otherwise adsorbate-free GaSb(110) surface, reaction Al(CH3)2* → AlCH3* + CH3(g) (desorption of a radical) at a surface Sb atom, 1.58 nm² cell | HSE06-D3(BJ)//r2SCAN+rVV10 (remark: not checked against measurements; includes a rearrangement of the surface) | desorption energy: 2.92 eV
otherwise adsorbate-free AlSb(110) surface, reaction C2H5* → C2H5(g) (desorption of a radical) at a surface Al atom, a neighbouring Sb bears nothing, 1.61 nm² cell | RPBE//r2SCAN+rVV10 (remark: not checked against measurements) | desorption energy: 1.15 eV
otherwise adsorbate-free AlAs(110) surface, reaction Cl* → Cl(g) (desorption of a radical) at a surface Al atom, a neighbouring As bears nothing, 1.36 nm² cell | HSE06-D3(BJ)//r2SCAN+rVV10 (remark: not checked against measurements) | desorption energy: 3.12 eV